According to PBE0, TiSc₁₅Mg₈O₃₂ in R3̄m, no. 166 has an enthalpy of formation of -3.4 eV atom⁻¹.
At the RPBE level, AgCu₇ in Pmmm, no. 47 (remark: −0.34 eV on another face) shows a RPBE adsorption energy of H relative to that of OH of 0.00 eV.
According to PBEsol, Zn₃Hf₃N in Fd3̄m, no. 227 has a ρ of 11.85 g/cm³, an energy relative to the most stable decomposition products of -47 meV atom⁻¹ and a total density of states (TDOS) at EF of 0.55 per eV per atom.
According to r2SCAN, Pt₅Ca(303̄1) surface in P6/mmm, no. 191 has a specific surface energy of 1.6 J/m^2.